First-principles data

Task: estimate the PET-OMat-S (machine-learned potential) result for rhombohedral In₃Ga₃WO₁₂ (R3).
Answer: minimum optical phonon frequency ω_min at the Γ point (imaginary modes negative) 66.98 1/cm